First-principles data

Ag$_{2}$InGaO$_{4}$ (space group P-3m1), selenium at the oxygen position ($\mathrm{Se_{O}}$) (next to 1 Ag and 3 Ga), 1 in 16 by r2SCAN -> lattice constant a 3.181 Å, lattice constant c 12.83 Å, mean distance from the doped site to its 4 nearest neighbours 2.374 Å, change in volume per atom 4.984 %
Hf$_{3}$TiS$_{7}$Se (space group Cm), bismuth at the hafnium position ($\mathrm{Bi_{Hf}}$) (next to 4 S and 2 Se), 1 in 9 by r2SCAN -> calculated widest gap near the Fermi level 0.781 eV, calculated gap between filled and empty levels 0.000 eV
monoclinic InVO4 (space group C2/m), Ge substituting for In (site 2 of 2), 1 in 4 by HSE06 -> lattice constant a 10.27 Å, lattice constant b 9.410 Å, lattice constant c 7.037 Å, mean distance from the doped site to its 6 nearest neighbours 2.197 Å, change in volume per atom -0.224 %
La8Te11S (space group C2) by HSE06 -> calculated band gap 1.7 eV
Na$_{6}$P$_{2}$SbSe$_{7}$ (space group Cm), close pair by HSE12s (remark: doubtful: it includes the strain energy of another functional's geometry) -> interaction energy of the pair (negative for attraction) -1.350 eV
NiCu$_{2}$Al$_{2}$(010) (space group Cm), 3.5 Å film by EAM (force field) -> surface energy 1.5 J/m2
triclinic Ag4Ga4SSe6Te (space group P1) by PET-OMat-S (machine-learned potential) -> formation energy -0.3 eV/atom
YSc2InN4 (space group C2/m), neutral N vacancy (next to 1 In, 3 Sc and 2 Y), 32-atom cell, from the pure elements by PBEsol -> formation energy 2.8 eV
RhPt$_{4}$Al$_{5}$ (space group P4/m) by HSE06 (remark: doubtful: it includes the strain energy of another functional's geometry) -> formation energy -1.1 eV/atom
YIr$_{2}$B$_{2}$(010) (space group Fddd), 9.2 Å film by r²SCAN+SOC -> density of states within about 0.2 eV of the Fermi level 0.364 states/eV per atom
Hg$_{4}$Zn$_{2}$Se$_{3}$Te$_{3}$ (space group P3m1), cadmium at the zinc position ($\mathrm{Cd_{Zn}}$) (next to 4 Se), 1 in 6 by r2SCAN -> substitution energy -0.2 eV
AgHS (space group Aem2), two-dimensional crystal, 1 layer by GW (G0W0@r²SCAN) -> calculated band gap 3.7 eV
Hf2ZrSnS8 (space group C2/m), sheet, 3 layers by optB86b-vdW -> electron affinity 5.8 eV
HfZr3Pd2 (space group P4mm), (110) surface, 9.3 Å film by HSE06 (remark: doubtful: it includes the strain energy of another functional's geometry) -> surface energy 1.8 J/m2
BaSr$_{2}$Au$_{6}$, film with its surfaces parallel to the (10-10) planes, about 7 Å thick ({11-20} on the underlying hexagonal axes), with Cu for the outermost Au by LDA -> work function 3.4 eV
Sb4Te3 (space group R-3m), Fe substituting for Sb (site 2 of 4), 1 in 32 by r²SCAN+rVV10 -> substitution energy 0.4 eV
ZrWO$_{4}$ (space group I4$_{1}$/amd) by r2SCAN -> lattice constant a 4.969 Å, lattice constant c 10.11 Å, density 9.021 g/cm³, mean distance to the nearest neighbour 2.142 Å, shortest distance between two atoms 2.130 Å
Sc$_{2}$CoAl$_{3}$ (space group P6$_{3}$/mmc), neutral aluminum-on-cobalt antisite ($\mathrm{Al_{Co}}$), 36-atom cell by HSE06 -> density of states within about 0.4 eV of the Fermi level 0.426 states/eV per atom
B$_{2}$NP (space group P-4m2) by BEEF-vdW -> elastic constant C13 109.8 GPa, elastic constant C33 469.9 GPa, elastic constant C44 227.0 GPa, Poisson's ratio (Hill average) 0.145, Vickers hardness (empirical estimate) 31.43 GPa, longitudinal speed of sound in a polycrystal 12.55 km/s
HgMg$_{2}$CdTe$_{4}$ (space group Cm) by HSEsol -> calculated band gap 1.3 eV
Sr$_{3}$ZnN (space group R-3m) by r2SCAN -> lattice constant a 7.401 Å, lattice constant c 9.075 Å
Ca$_{2}$AsH (space group P4/nmm) by MACE-MPA-0 (machine-learned potential) -> formation energy -1.0 eV/atom
Hf4VN4 (space group I4/m), (100) surface, 10.3 Å film by r2SCAN -> work function 2.5 eV
TiCo$_{4}$Au (space group F-43m), niobium at the titanium position ($\mathrm{Nb_{Ti}}$), 1 in 4 by PBEsol (remark: doubtful: two programs disagree under PBEsol) -> net spin moment of the cell 19.06 μB
CuGeO$_{3}$(010) (space group P2$_{1}$/c), 10.1 Å film by PBEsol -> ionization potential 6.5 eV
K$_{2}$AuSb (space group Cmcm), magnesium at the gold position ($\mathrm{Mg_{Au}}$), 1 in 8 by PET-MAD-S 1.6 (machine-learned potential) -> substitution energy 0.2 eV
Ca$_{2}$ScMoO$_{6}$ (space group C2/m) by PBEsol+DMFT -> largest lasting moment of a d shell in the paramagnet 0.771 μB, largest instantaneous moment of a d shell 1.641 μB
CuSnSb(11-20) (space group P3m1), 4.0 Å film by LDA -> work function 5.0 eV
Mg$_{2}$VI$_{6}$ (space group P-31m) by rVV10 -> shear modulus (Hill average) 11.05 GPa, Young's modulus (Hill average) 28.18 GPa, elastic constant C11 50.84 GPa, elastic constant C12 15.02 GPa, elastic constant C13 9.83 GPa, elastic constant C33 27.32 GPa
monoclinic Cs2SSeTe (space group Cc) by PBEsol -> volume 38 Å³/atom
SrAgBiSe$_{3}$ (space group P2$_{1}$/m), tin at the bismuth position ($\mathrm{Sn_{Bi}}$), 1 in 4 by AM05 (remark: doubtful: it includes the strain energy of another functional's geometry) -> substitution energy 0.4 eV
AgAl6 (space group R-3m), neutral Ag-on-Al antisite (site 1 of 3), 28-atom cell, Ag-rich by r²SCAN+D3(BJ) (remark: doubtful) -> formation energy 0.4 eV